GeHgS<sub>4</sub>Zn (No. 82) by DFT (r2SCAN) → CBM effective mass 0.25 m_0
Ca<sub>3</sub>NSb (No. 194) by r2SCAN, without spin-orbit coupling → CBM effective mass 0.54 m_0
GeSeTe<sub>3</sub>Zr (No. 11) by r2SCAN+rVV10 → CBM effective mass 0.44 m_0
normal spinel magnesium gallium oxide by DFT (r2SCAN) → CBM effective mass 0.31 m_0
InO<sub>6</sub>Y<sub>3</sub> (No. 206) by DFT (r2SCAN) → CBM effective mass 0.39 m_0
BrSY (No. 59) by DFT (r2SCAN) → CBM effective mass 0.84 m_0
copper monoiodide (CuI) (No. 129) by r2SCAN+rVV10 → CBM effective mass 0.24 m_0; vs experiment: CuI (F-43m): electron mass = 0.33 m_e (weighted average over directions)
calcium monophosphide (CaP) (No. 189) by DFT (r2SCAN) → CBM effective mass 0.34 m_0
Al<sub>2</sub>O<sub>7</sub>Pb<sub>4</sub> (No. 164) by DFT (r2SCAN) → CBM effective mass 0.49 m_0
Ba2SeS (R-3m) by DFT (r2SCAN) → CBM effective mass 0.44 m_0
Ga<sub>5</sub>La<sub>3</sub>O<sub>14</sub>Sn (No. 150) by DFT (r2SCAN) → CBM effective mass 0.43 m_0
As<sub>4</sub>CdSi<sub>2</sub>Zn (No. 82) by DFT (r2SCAN) → CBM effective mass 0.11 m_0
K2PbO2 (P-1) by r2SCAN+rVV10 → CBM effective mass 0.85 m_0
O<sub>2</sub>PbZn (No. 99) by DFT (r2SCAN) → CBM effective mass 0.53 m_0
rock-salt silver monobromide by DFT (r2SCAN) → CBM effective mass 0.22 m_0; vs experiment: electron mass = 0.29 m_e
demicheleite-(Br) (BiSBr) (Pnma) by DFT (r2SCAN) → CBM effective mass 0.50 m_0